Calculated properties

HSE06, as a correction to r²SCAN+rVV10 predicts that the (011) surface plane of RbMo₂O₄F₅ (space group Pnma) (remark: about 0.5 eV more on a face of like energy; the crystal distorts in a learned potential) has a HSE06-calculated ionization energy (IE) of 8.35 eV and a hybrid-functional (HSE06) electron affinity at the most stable facet of 3.72 eV.

HSE06, as a correction to r²SCAN+rVV10 gives the (010) surface of Tl2GaCl9 (space group C2221) a HSE06-calculated ionization energy (IE) of 9.15 eV.